Simulation summary

monoclinic NaY2AgSe4 [P2/m, #10], neutral vacant selenium site (Va_Se) (next to 1 Ag, 2 Na and 3 Y), 32-site supercell, all Δμ = 0 relative to the elemental phases / LDA (remark: doubtful: it includes the strain energy of another functional's geometry) / formation energy 3.13 eV
rhombohedral ScNi8Au3 [R3m, #160], neutral vacant gold site (Va_Au) (next to 1 Au, 12 Ni and 3 Sc), 36-site supercell, all Δμ = 0 relative to the elemental phases / vdW-DF2 (remark: doubtful: it includes the strain energy of another functional's geometry) / formation energy 0.52 eV
orthorhombic Rb2AgBr3Cl [Amm2, #38], neutral vacant rubidium site (Va_Rb), 28-site supercell, all Δμ = 0 relative to the elemental phases / AM05 / formation energy 4.24 eV
Ag6TaNbS8 [P-4m2], neutral Nb-on-Ag antisite (site 2 of 3), 32-atom cell, from the pure elements / vdW-DF-cx (remark: doubtful: it includes the strain energy of another functional's geometry) / formation energy 0.23 eV
monoclinic PdSe6Cl2 [P2_1/c, #14], neutral vacant selenium site (Va_Se) (site 3 of 3), 36-site supercell, all Δμ = 0 relative to the elemental phases / r²SCAN+rVV10 / formation energy 0.78 eV
La2Ir4CuGa3 [P-4m2], neutral La-on-Ga antisite (4-fold site), 30-atom cell, from the pure elements / r2SCAN / formation energy 0.65 eV
monoclinic ordered ZnS0.375Se0.25Te0.375 [Pm, #6], neutral vacant tellurium site (Va_Te) (site 3 of 3), 32-site supercell, all Δμ = 0 relative to the elemental phases / optB88-vdW (remark: doubtful: it includes the strain energy of another functional's geometry) / formation energy 2.14 eV
rhombohedral Rh3Al4 [R-3m, #166], neutral hydrogen interstitial defect (H_i), 28-atom supercell, Rh-rich conditions / r2SCAN / formation energy 0.10 eV
hexagonal La3CoGaS7 [P6_3, #173], neutral vacant sulfur site (Va_S) (site 3 of 3), 24-site supercell, all Δμ = 0 relative to the elemental phases / r2SCAN / formation energy 3.04 eV
orthorhombic ordered In0.25Ga0.75As0.25Sb0.75 [Pmm2, #25], neutral arsenic antisite on the antimony site (As_Sb) (site 3 of 3), 32-site supercell, all Δμ = 0 relative to the elemental phases / r2SCAN / formation energy -0.27 eV
monoclinic ordered CdS0.2Se0.2Te0.6 [Cm, #8], neutral vacant cadmium site (Va_Cd) (next to 1 Se and 3 Te), 30-site supercell, all Δμ = 0 relative to the elemental phases / MACE-MPA-0+D3(BJ) (machine-learned potential) / formation energy 1.77 eV
Ag2Cu [P-3m1], neutral Ag-on-Cu antisite (12-fold site), 36-atom cell, Cu-rich / r²SCAN+SOC (remark: doubtful: it includes the strain energy of another functional's geometry) / formation energy -0.25 eV
tetragonal La2Ag3CuAl4 [P-4m2, #115], neutral copper antisite on the silver site (Cu_Ag) (4-fold site), 40-site supercell, all Δμ = 0 relative to the elemental phases / PET-MAD-S 1.6 (machine-learned potential) / formation energy -0.16 eV
trigonal Ga5AlAs6 [P31m, #157], neutral vacant gallium site (Va_Ga) (site 1 of 2), 36-site supercell, all Δμ = 0 relative to the elemental phases / PET-MAD-S 1.6 (machine-learned potential) / formation energy 3.67 eV
monoclinic AgCu4F8 [C2/m, #12], neutral vacant copper site (Va_Cu) (site 2 of 2), 26-site supercell, all Δμ = 0 relative to the elemental phases / r2SCAN (remark: doubtful) / formation energy 0.64 eV
monoclinic Ta2NbRu4Co5 [Pm, #6], neutral vacant cobalt site (Va_Co) (next to 4 Co, 2 Nb, 4 Ru and 2 Ta), 24-site supercell, all Δμ = 0 relative to the elemental phases / r2SCAN / formation energy 1.88 eV
triclinic SrCuBiSe3 [P-1, #2], neutral bismuth antisite on the strontium site (Bi_Sr), 36-site supercell, all Δμ = 0 relative to the elemental phases / PBEsol / formation energy 4.12 eV
monoclinic ZrVO4 [P2/c, #13], neutral hydrogen interstitial defect (H_i), 24-site supercell, all Δμ = 0 relative to the elemental phases / r2SCAN / formation energy 0.50 eV
orthorhombic SrPtO3 [Cmcm, #63], neutral vacant oxygen site (Va_O) (4-fold site), 30-site supercell, all Δμ = 0 relative to the elemental phases / TM (remark: doubtful: it includes the strain energy of another functional's geometry) / formation energy 2.76 eV
CaCu4In [F-43m], neutral N interstitial, 24-atom cell, from the pure elements / r2SCAN / formation energy 0.94 eV
monoclinic ordered SnS1.5Se0.25Te0.25 [Cm, #8], neutral vacant sulfur site (Va_S) (site 4 of 4), 24-site supercell, all Δμ = 0 relative to the elemental phases / PBEsol / formation energy 1.40 eV
rhombohedral YZr3Al8 [R3m, #160], neutral vacant aluminum site (Va_Al) (site 4 of 4), 36-site supercell, all Δμ = 0 relative to the elemental phases / SG4 (remark: doubtful: it includes the strain energy of another functional's geometry) / formation energy 2.22 eV
tetragonal Y3Cu2Al [P4/mmm, #123], neutral vacant aluminum site (Va_Al), 24-site supercell, all Δμ = 0 relative to the elemental phases / PBEsol / formation energy 1.70 eV
tetragonal Sr4Mg3Al [P4/mmm, #123], neutral magnesium antisite on the strontium site (Mg_Sr) (8-fold site), 32-site supercell, all Δμ = 0 relative to the elemental phases / LDA (remark: doubtful: it includes the strain energy of another functional's geometry) / formation energy 0.77 eV
orthorhombic Ga3Al3As2Sb4 [Pmm2, #25], neutral vacant aluminum site (Va_Al) (next to 2 As and 2 Sb), 24-site supercell, all Δμ = 0 relative to the elemental phases / PBEsol (remark: doubtful) / formation energy 2.34 eV
InGa2P3 [R3], neutral P-on-Ga antisite (site 1 of 2), 24-atom cell, from the pure elements / LDA (remark: doubtful: it includes the strain energy of another functional's geometry) / formation energy 2.30 eV
rhombohedral Sr2CuSi [R3m, #160], neutral hydrogen interstitial defect (H_i), 28-site supercell, all Δμ = 0 relative to the elemental phases / r²SCAN+SOC / formation energy -0.49 eV
trigonal In4Al2PAs5 [P3m1, #156], neutral vacant arsenic site (Va_As) (site 2 of 5), 36-site supercell, all Δμ = 0 relative to the elemental phases / PBEsol (remark: doubtful) / formation energy 3.31 eV
Ge2SnF8, neutral tin antisite on the germanium site (Sn_Ge) in a sheet, 33-site supercell, all Δμ = 0 relative to the elemental phases / HSE06 / formation energy -0.75 eV
trigonal Nb3Mo3Al2C4 [P3m1, #156], neutral vacant niobium site (Va_Nb) (site 1 of 3), 48-site supercell, all Δμ = 0 relative to the elemental phases / r²SCAN-L (remark: doubtful: it includes the strain energy of another functional's geometry) / formation energy 3.10 eV
monoclinic ordered Cs2Cd0.5Zn0.5Pb [C2/m, #12], neutral vacant zinc site (Va_Zn), 32-site supercell, all Δμ = 0 relative to the elemental phases / r²SCAN+rVV10 / formation energy 0.78 eV
rhombohedral Zr4InTe8 [R-3m, #166], neutral native tellurium interstitial (Te_i), 26-site supercell, all Δμ = 0 relative to the elemental phases / r2SCAN / formation energy 1.15 eV